DFT results

rock-salt TiC (No. 225), +1% uniaxial strain along [001] by GFN1-xTB (tight binding) -> strain energy E_s 1.113 meV/atom, uniaxial stress (+ tensile, − compressive) 3.445 GPa
Na3OCl (Pm-3m), +2% biaxial strain in the (111) plane, other dimensions held by GW (G0W0@PBEsol) -> computed band gap 3.93 eV
ordered CdTe₀.₇₅S₀.₂₅ (No. 8) by GGA-PBEsol -> computed minimum direct band gap 0.304 eV
In₂GaP₂As (No. 8) by GGA-PBE -> lattice parameter a 15.48 Å, lattice parameter b 4.144 Å, cell length c 9.927 Å, crystal density 4.730 g/cm³, mean nearest-neighbour (NN) spacing 2.499 Å, cell angle beta (conventional cell) 105.9 deg
ZrMoN₂ (No. 166), -0.75% biaxial strain in the (0001) plane by PET-MAD-S 1.6 (machine-learned potential) -> strain energy E_s 1.269 meV/atom, ⟨σ_∥⟩ (tension positive) -2.377 GPa
GaBAsSb (R3m) by PBE+D3(BJ) -> hole conductivity effective mass (directional harmonic mean) 0.144 m_e
ordered Ge₀.₇₅Si₀.₂₅ (No. 160), -3% biaxial strain in the (10-10) plane, other dimensions held by GFN1-xTB (tight binding) -> strain energy E_s 25.25 meV/atom, ⟨σ_∥⟩ (tension positive) -6.091 GPa
NaZnHCl₂ (No. 47) by SevenNet-0 (machine-learned potential) -> heat of formation -0.96 eV/atom
Li₂AgCl₃ (No. 71), +0.8% biaxial strain in the (100) plane by r2SCAN+D3(BJ) -> conduction-band effective mass 0.47 m_e
MgZn₅Se₆ (No. 8) by GGA-PBE -> conduction-band effective mass 0.11 m_e
HfWO4 (Pc), -1.5% biaxial strain in the (100) plane by GGA-PBE -> strain energy E_s 5.823 meV/atom, ⟨σ_∥⟩ (tension positive) -4.787 GPa
Pb2AsVO6 (Pmm2), on the lattice of Pb2AsTaO6 by LAK -> computed band gap 0.00 eV